First-principles data

Crystal; Symmetry; Method; Calculated band gap [eV]
NbSn16Ca7O32; Cm; r2SCANh; 1.32